Simulation summary

formula	symmetry	method	remark	cross-section at the first peak of the O K edge by the Bethe-Salpeter equation [Mb]
Hf3SnO8	P2	the Bethe-Salpeter equation for an X-ray absorption spectrum (on r2SCAN's bands)	at one of O's 4 sites	1.90
Ba3SrCa2W2O12	P1	the Bethe-Salpeter equation for an X-ray absorption spectrum (on r2SCAN's bands)	at one of O's 12 sites	1.64
DyTiO3Cl	C2/m	the Bethe-Salpeter equation for an X-ray absorption spectrum (on r2SCAN's bands)	at one of O's 3 sites	1.70
Pr2TiO5	Pnma	the Bethe-Salpeter equation for an X-ray absorption spectrum (on r2SCAN's bands)	at one of O's 5 sites	2.02
Tl2TiO3	Pnma	the Bethe-Salpeter equation for an X-ray absorption spectrum (on r2SCAN's bands)	at one of O's 3 sites	2.28
Li2SrPbO4	I-42m	the Bethe-Salpeter equation for an X-ray absorption spectrum (on r2SCAN's bands)	-	2.07
SnGeO4	Cmmm	the Bethe-Salpeter equation for an X-ray absorption spectrum (on r2SCAN's bands)	at one of O's 2 sites	1.93